DFT results

At the r2SCAN level, the (112) surface plane of AlAsO4 (space group I-4) (terminated by a half layer of O, with AlAs beneath, from the bulk band edges) shows an IP of 10.59 eV.
According to HSE06, the (22-1) surface plane of C10H10Cl4MnN2 (space group C2/c) (terminated by H (out of HCl), with a half layer of H, Cl (out of HCl) and CH beneath, from the bulk band edges) has an IP of 5.98 eV.
According to r²SCAN+rVV10, the (100) surface plane of Sr5Ge2P6 (space group Pbam) (terminated by a half layer of Sr, with P beneath, from the bulk band edges) has an IP of 2.72 eV.
According to HSE06, the (210) surface plane of BaAg2Te2 (space group Pnma) (Te-terminated, with Te and Ba beneath, from the bulk band edges) has an IP of 4.81 eV.
According to HSE06, the (010) surface plane of Sr3Ga4O9 (space group P-1) (Sr-terminated, with O beneath, from the bulk band edges) has an IP of 5.74 eV.
At the HSE06 level, the (101) surface plane of chalcopyrite AgInSe2 (space group I-42d) (Se-terminated, with In, Se and In beneath, from the bulk band edges) shows an IP of 6.00 eV.
According to HSE06, the (100) surface plane of TlBaVO4 (space group Pnma) (Tl-terminated, with 3 O (out of VO3), V (out of VO3) and Ba2O2 beneath, from the bulk band edges) has an IP of 6.93 eV.
According to r²SCAN+rVV10, the (011) surface plane of GeBr2F10 (space group P2_1/c) (terminated by F (out of 3 F), with F, Br, F, F, 2 F (out of 3 F) and BrF beneath, from the bulk band edges) has an IP of 8.65 eV.
According to r2SCAN, the (100) surface plane of KBiP2S6 (space group P2_1) (S-terminated, with S beneath, from the bulk band edges) has an IP of 6.15 eV.
According to HSE06, the (10-10) surface plane of BaCu2GeS4 (space group P3_121) (S-terminated, with Cu, S and BaGe beneath, from the bulk band edges) has an IP of 5.30 eV.
According to HSE06, the (101) surface of Si2BP (space group I-42d) (ending in P over Si, from the bulk band edges) has an IP of 5.77 eV.
At the r2SCAN level, the (122) surface plane of Na2Cu5Si4O14 (space group P-1) (terminated by O (out of SiO), with O, Si, Si (out of SiO) and O beneath, from the bulk band edges) shows an IP of 6.44 eV.
According to HSE06, the (210) surface plane of Cs2RbYF6 (space group Fm-3m) (F-terminated, with 2 Cs beneath, from the bulk band edges) has an IP of 8.57 eV.
At the r2SCAN level, the (110) surface plane of CdGeN2 (space group I-42d) (N-terminated, with CdGe beneath, from the bulk band edges) shows an IP of 5.95 eV.
According to HSE06, the (110) surface plane of ordered Sr0.25Ca0.75F2 (space group Pm-3m) (Ca2F4-terminated, with SrCaF4 beneath, from the bulk band edges) has an IP of 8.94 eV.
According to HSE06, the (100) surface of AsO2 (space group Pnma) (ending in O (out of 3 O) over As, 2 O (out of 3 O) and As, from the bulk band edges) has an IP of 10.09 eV.
At the r2SCAN level, the (001) surface plane of Ca2SiF8 (space group C2/m) (Ca-terminated, with 3 F beneath, from the bulk band edges) shows an IP of 7.58 eV.
According to HSE06, the (100) surface plane of Ba2YInS5 (space group Cmc2_1) (Ba2YInS5-terminated, with Ba2YInS5 beneath, from the bulk band edges) has an IP of 5.57 eV.
At the r²SCAN+U level, the (0001) surface plane of ZnCrF6 (space group R-3) (terminated by a half layer of Zn, with 3 F beneath, from the bulk band edges) shows an IP of 9.44 eV.
According to HSE06, the (010) surface plane of C6H12Ga4O18P6 (space group P-1) (Ga-terminated, with O beneath, from the bulk band edges) has an IP of 8.60 eV.
At the HSE06 level, the (001) surface plane of Ag2NiGaF7 weberite (F-terminated, with 2 F beneath, from the bulk band edges) shows an IP of 7.90 eV.
According to r²SCAN+rVV10, the (001) surface of Cs2PSe5 (space group P-1) (ending in Se over Cs, from the bulk band edges) has an IP of 5.05 eV.
At the r2SCAN level, the (11-1) surface plane of Zn3Ta2O8 (space group C2/c) (terminated by 2 O, with Zn and ZnTaO beneath, from the bulk band edges) shows an IP of 7.89 eV.
At the r²SCAN+U level, the (311) surface of K3Co2F7 (space group C2) (ending in KF over Co and 2 F, from the bulk band edges) shows an IP of 5.84 eV.